Calculated properties

According to r²SCAN, La2O2(O2) (space group Immm, orthorhombic) has a nearest-neighbour O–O distance of 1.49 angstrom and a distance between the nearest lanthanum and oxygen atoms of 2.37 angstrom. At the r²SCAN+rVV10 level, CsSrBi intermetallic (space group P4/nmm, tetragonal) shows a distance between the nearest strontium and bismuth atoms of 3.38 angstrom and a distance between the nearest cesium and bismuth atoms of 3.87 angstrom. At the r²SCAN level, PuNi3 intermetallic (space group R-3m, rhombohedral) shows a nearest-neighbour Ni–Ni distance of 2.43 angstrom and a distance between the nearest plutonium and nickel atoms of 2.83 angstrom. At the r²SCAN+rVV10 level, NpO2Br2 (space group I4/mmm, tetragonal) shows a distance between the nearest neptunium and oxygen atoms of 2.03 angstrom and a distance between the nearest neptunium and bromine atoms of 2.63 angstrom. At the r²SCAN level, PtSe2 (space group Cmcm) shows a distance between the nearest platinum and selenium atoms of 2.49 angstrom. At the r²SCAN level, Tl2UTe2O8 (space group P-1, triclinic) shows a distance between the nearest uranium and oxygen atoms of 1.82 angstrom, a distance between the nearest tellurium and oxygen atoms of 1.86 angstrom and a distance between the nearest thallium and oxygen atoms of 2.50 angstrom. At the r²SCAN level, La5Ag4Sn intermetallic (space group P4/mmm, tetragonal) shows a distance between the nearest lanthanum and silver atoms of 3.25 angstrom and a distance between the nearest lanthanum and tin atoms of 3.41 angstrom. According to r²SCAN+rVV10, C18H18O4 (space group P-1, triclinic) has a distance between the nearest carbon and hydrogen atoms of 1.08 angstrom, a distance between the nearest carbon and oxygen atoms of 1.23 angstrom and a nearest-neighbour C–C distance of 1.37 angstrom. According to r²SCAN, TiNbFe2 (space group P4/mmm) has a distance between the nearest niobium and iron atoms of 2.64 angstrom and a distance between the nearest titanium and iron atoms of 2.64 angstrom. According to r²SCAN, EuZnB5O10 (space group P21/c, monoclinic) has a distance between the nearest boron and oxygen atoms of 1.34 angstrom, a distance between the nearest zinc and oxygen atoms of 2.03 angstrom and a distance between the nearest europium and oxygen atoms of 2.29 angstrom. According to r²SCAN+rVV10, the rubidium potassium mercury chloride Rb2KHg2Cl7 (space group I4/mmm, tetragonal) has a distance between the nearest mercury and chlorine atoms of 2.57 angstrom, a distance between the nearest rubidium and chlorine atoms of 3.22 angstrom and a distance between the nearest potassium and chlorine atoms of 3.58 angstrom. At the r²SCAN level, Ca2NiPd3Ge4 (space group P-4m2) shows a distance between the nearest nickel and germanium atoms of 2.44 angstrom, a distance between the nearest palladium and germanium atoms of 2.44 angstrom and a distance between the nearest calcium and palladium atoms of 3.21 angstrom. According to r²SCAN, Ca2Rh2As (space group C2/c) has a distance between the nearest rhodium and arsenic atoms of 2.45 angstrom and a distance between the nearest calcium and rhodium atoms of 2.98 angstrom. At the r²SCAN level, Au2Zn5 intermetallic (space group C2/c, monoclinic) shows a distance between the nearest gold and zinc atoms of 2.56 angstrom and a nearest-neighbour Zn–Zn distance of 2.69 angstrom. At the r²SCAN+rVV10 level, C8H10CoN4O6S2 (space group P-1, triclinic) shows a distance between the nearest cobalt and oxygen atoms of 2.00 angstrom. At the r²SCAN+rVV10 level, the potassium strontium hafnium telluride K2SrHfTe4 (space group P2/m, monoclinic) shows a distance between the nearest hafnium and tellurium atoms of 2.89 angstrom, a distance between the nearest strontium and tellurium atoms of 3.24 angstrom and a distance between the nearest potassium and tellurium atoms of 3.37 angstrom. According to r²SCAN, Sr3In2Sn intermetallic (space group Cmmm, orthorhombic) has a distance between the nearest strontium and indium atoms of 3.43 angstrom and a distance between the nearest strontium and tin atoms of 3.44 angstrom. At the r²SCAN level, Zr5Rh3 intermetallic (space group P63/mcm, hexagonal) shows a nearest-neighbour Zr–Zr distance of 2.76 angstrom and a distance between the nearest zirconium and rhodium atoms of 2.77 angstrom. At the r²SCAN+rVV10 level, Rb3PuBr6 (space group P21/c) shows a distance between the nearest plutonium and bromine atoms of 2.86 angstrom and a distance between the nearest rubidium and bromine atoms of 3.31 angstrom. At the r²SCAN level, La2Ni4Al5 intermetallic (space group Fmmm, orthorhombic) shows a distance between the nearest nickel and aluminum atoms of 2.43 angstrom and a distance between the nearest lanthanum and nickel atoms of 3.06 angstrom. At the r²SCAN level, Hf5Au3 intermetallic (space group P4/mmm, tetragonal) shows a distance between the nearest hafnium and gold atoms of 2.93 angstrom. According to r²SCAN, CrCoPt2 intermetallic (space group I4/mmm, tetragonal) has a distance between the nearest cobalt and platinum atoms of 2.69 angstrom and a distance between the nearest chromium and platinum atoms of 2.69 angstrom. According to r²SCAN+rVV10, ordered Bi2Te1.5S1.5 (space group R3m, rhombohedral) has a distance between the nearest bismuth and sulfur atoms of 2.77 angstrom and a distance between the nearest bismuth and tellurium atoms of 3.01 angstrom. At the r²SCAN level, Mg6PtAu5 (space group Immm) shows a distance between the nearest magnesium and platinum atoms of 2.76 angstrom and a distance between the nearest magnesium and gold atoms of 2.79 angstrom. According to r²SCAN, the lanthanum rhodium tin phosphide LaRh2SnP (space group P4/nmm, tetragonal) has a distance between the nearest rhodium and phosphorus atoms of 2.30 angstrom, a distance between the nearest rhodium and tin atoms of 2.76 angstrom and a distance between the nearest lanthanum and rhodium atoms of 3.15 angstrom. At the r²SCAN level, La2CePt3Sn3 (space group Amm2) shows a distance between the nearest platinum and tin atoms of 2.82 angstrom, a distance between the nearest cerium and platinum atoms of 3.09 angstrom and a distance between the nearest lanthanum and platinum atoms of 3.13 angstrom. According to r²SCAN, the copper palladium telluride Cu2PdTe4 (space group Imma, orthorhombic) has a distance between the nearest copper and tellurium atoms of 2.53 angstrom and a distance between the nearest palladium and tellurium atoms of 2.70 angstrom. According to r²SCAN, Sc3P2S (space group Immm, orthorhombic) has a distance between the nearest scandium and phosphorus atoms of 2.61 angstrom and a distance between the nearest scandium and sulfur atoms of 2.64 angstrom. At the r²SCAN level, CrIr4 intermetallic (space group I4/m, tetragonal) shows a distance between the nearest chromium and iridium atoms of 2.68 angstrom. At the r²SCAN level, YNbPt2Sn2 (space group Pmn21) shows a distance between the nearest niobium and platinum atoms of 2.56 angstrom, a distance between the nearest platinum and tin atoms of 2.67 angstrom and a distance between the nearest yttrium and platinum atoms of 2.83 angstrom. At the r²SCAN+rVV10 level, AgSnSeS (space group P4mm, tetragonal) shows a distance between the nearest tin and sulfur atoms of 2.44 angstrom, a distance between the nearest silver and sulfur atoms of 2.74 angstrom and a distance between the nearest silver and selenium atoms of 2.78 angstrom. According to r²SCAN, PdAuGa2 intermetallic (space group C2/m, monoclinic) has a distance between the nearest palladium and gallium atoms of 2.57 angstrom and a distance between the nearest gold and gallium atoms of 2.65 angstrom.